Computed values

1. RuO4 adsorbed on bare RuAl(110), coverage 1.00 per nm², intact: vdW-DF2 (remark: partly dissociated, with a bond stretched by over 18%; at best metastable, as a reacted form is lower in r2SCAN+rVV10) closest bonding distance of adsorbate Ru to surface Al 2.41 Å
2. OH-terminated amorphous SiO2 (4.1 OH nm⁻²), reaction O-H* + Mo(PhEt)2 → O-Mo(PhEt)(PhEt·H)* (Mo(PhEt)2 = bis(ethylbenzene)molybdenum) at a full inhibitor layer of (dimethylamino)trimethylsilane (bound by SiMe3(NMe2) + H* → SiC3H9* + C2H7N; 2.8 per nm²), supercell area of 1.45 nm²: optB88-vdW//r2SCAN+rVV10 (remark: not checked against measurements; a spectator ligand has slipped on or left its metal; one patch of a glass that a learned potential made; the slab has a lower form) reaction energy before product desorption, relative to the separated reactants 2.13 eV
3. gaseous MoMeCl3, name: trichloro(methyl)molybdenum: ωB97M-V//ωB97X-D3(BJ) (remark: the singlet is spin-contaminated, so the true gap is probably about twice this) relative electronic energy of the singlet (triplet = 0) 0.35 eV
4. clean tungsten (110) surface, ordered monolayer of the phosphonic acid C11H25O4P (R-PO(OH)2 → RPO3H* + ½ H2, R = 11-hydroxyundecyl), packing density 4.04 molecules/nm², 2 per supercell: optB88-vdW on rev-vdW-DF2 geometries (remark: this kind of calculation missed its lab check; such changes were mostly too negative; noisy by about 0.05 eV) ΔWF upon coating -3.05 eV
5. gas-phase dissociation NiCl2(py)⁻ → NiCl2⁻ + pyridine, py: pyridine: ωB97M-V//ωB97X-D3(BJ) (remark: not checked against measurements) ΔE_diss(0 K) 0.36 eV
6. H-covered Ru(0001) (θ = 1 ML, fcc sites), surface Ru atom (bonded to 3 H and 9 Ru, and to C of the adsorbate; 0.5 Å above the adsorbate-free surface's top heavy atom) beside intact adsorbed CO, coverage = 0.99/nm2: PBEsol ΔSCF on r2SCAN+rVV10 geometries binding energy of the Ru 3d5/2 photoemission line (zero at the Fermi level, calibrated using one measured line) 280.23 eV, Ru 3d5/2 binding energy shift relative to the substrate peak 0.24 eV
7. product complex of the gas-phase reaction Hf(CH3O)3Cp + HOSiH2OSiH2OH → Hf(OSiH2OSiH2OH)(CH3O)2Cp + CH3OH, singlet; path: direct proton transfer from the second OH; second reactant: a molecular model of a pair of neighbouring silanols; surface modeled: silica: PW6B95-D3(BJ)//ωB97X-D3(BJ) (remark: not checked against measurements) 298 K enthalpy referenced to the isolated reactants -96.3 kJ/mol
8. α-germanium, defect pair of a substitutional Si dopant and a H interstitial, using measured cell parameters, net charge -1: r2SCAN mean Bader charge on 3 Ge atoms at 2.4 Å from the defect centre -0.11 e, mean Bader charge on 3 Ge atoms at 3.0 Å from the defect centre 0.03 e, q_Bader(Ge) for one atom 3.4 Å from the defect center -0.04 e, mean Bader charge on 3 Ge atoms at 3.6 Å from the defect centre 0.01 e, mean Bader charge on 4 Ge atoms at 4.2 Å from the defect centre -0.01 e, mean Bader charge on 3 Ge atoms at 5.0 Å from the defect centre -0.02 e
9. amorphous InGaZnO4 of low density (4.75 g/cm³), O atom (bonded to 2 Ga and 1 Zn; 2.64 Å from the defect) at interstitial H (charge -1; as H on metal; nearest metals Zn at 1.7 Å, In at 2.2 Å, In at 2.2 Å, Ga at 2.9 Å and In at 3.3 Å): r2SCAN (remark: not checked against measurements; a learned potential made the glass; usually not the lowest form at this charge; includes a lasting rearrangement of the glass; without the cell's charged background, about 0.2 eV higher per unit of positive charge; with the core hole its sign may differ) O 1s binding energy shift without final-state effects, relative to the O average in the defect-free film -0.60 eV, change in the atom's initial-state O 1s binding energy on introducing the defect -0.20 eV
10. gas-phase reaction RhBr2 → RhBr + Br: PBE0-D3(BJ) length of the Rh-Br bond to the dissociating ligand before dissociation 2.334 Å, total bond order to the leaving ligand (Wiberg-Mayer analysis) 0.89, k_rel (relaxed force constant) of the bond undergoing dissociation 207 N/m, Bader charge of the leaving ligand in the reactant -0.39 e, bond snapping energy (electronic, unrelaxed fragments) 277 kJ/mol
11. FeB-type hafnium monosilicide, r2SCAN-relaxed structure, b < c < a: LAK areal ballistic conductance for transport normal to the (001) plane 0.215 ×10¹⁵ S/m², areal ballistic conductance for transport normal to the (100) plane 0.232 ×10¹⁵ S/m², areal ballistic conductance for transport normal to the (010) plane 0.251 ×10¹⁵ S/m², areal ballistic conductance for transport normal to the (110) plane 0.243 ×10¹⁵ S/m², areal ballistic conductance for transport normal to the (101) plane 0.225 ×10¹⁵ S/m², areal ballistic conductance for transport normal to the (011) plane 0.244 ×10¹⁵ S/m²
12. the gas-phase dissociative electron attachment e⁻ + OF2 → OF⁻ + F: B2GP-PLYP-D3(BJ)//ωB97X-D3(BJ) (remark: not checked against measurements) thermodynamic threshold (T = 0 K) -0.73 eV
13. ditungsten carbide [No. 162], Co interstitial: r2SCAN (remark: not checked against measurements) solution energy of Co relative to bulk Co 2.71 eV
14. isolated neutral Al–Br atom pair, lowest electronic state found, relative to the separated-atom limit: scalar-relativistic Hartree-Fock (remark: not checked against measurements) V(r = 1.1 Å) 58.95 eV, V(r = 1.2 Å) 39.97 eV, V(r = 1.3 Å) 26.28 eV, V(r = 1.4 Å) 16.47 eV, V(r = 1.5 Å) 9.593 eV, V(r = 1.6 Å) 4.859 eV
15. the gas-phase reaction Ru(CO)4(OH2) → Ru(CO)3(OH2) + CO: CCSD(T)//PBE0-D3(BJ) ΔH_diss(298 K) of the bond 90.7 kJ/mol
16. B33 HfNi [No. 63], DFT-r2SCAN optimised structure, a_0 < c_0 < b_0: HSE06 + Boltzmann transport with a constant mean free path (remark: not checked against measurements) transverse Lorentz-force magnetoresistance Δρ/ρ (mean over three axes, B × MFP = 100 T nm) 0.93 %, transverse Lorentz-force magnetoresistance Δρ/ρ (mean over three axes, B × MFP = 1000 T nm) 33 %, ordinary (orbital) longitudinal magnetoresistance averaged over three axes at a field–mean-free-path product of 100 T nm 0.50 %, ordinary (orbital) longitudinal magnetoresistance averaged over three axes at a field–mean-free-path product of 1000 T nm 16 %